First-principles data

compound	system	theory	E<sub>strain</sub> [meV per atom]	axial stress under uniaxial loading (tensile positive) [GPa]
NaCl-type barium telluride	ε = +1.5% along [001], all other strain components zero	PBE+D3(BJ)	2.171	1.070